Simulation summary

According to r²SCAN, triclinic strontium palladium oxide (Sr4Pd4O11) [P1] has an elastic constant C44 of 41.6 GPa, an elastic constant C55 of 48.4 GPa, an elastic constant C66 of 68.6 GPa, an elastic constant C14 of -0.9 GPa, an elastic constant C15 of -1.6 GPa and an elastic constant C16 of 21.3 GPa. At the r2SCAN+rVV10 level, Cu2InSnSe4 [I-42m] shows a N(EF) of 0.39 per eV per atom. According to r²SCAN, ZrMn3 [R-3m] has a PDOS(EF) of zirconium 4d orbitals per eV per atom of Zr of 0.72 and a PDOS(EF) of manganese 3d orbitals per eV per atom of Mn of 0.48. At the r²SCAN level, orthorhombic Sr-Pd-Ga compound Sr3Pd2Ga2 [Pbcm] shows a Pd–Ga nearest-neighbor distance of 2.64 angstrom, a Sr–Pd nearest-neighbor distance of 3.10 angstrom and a Sr–Ga nearest-neighbor distance of 3.13 angstrom.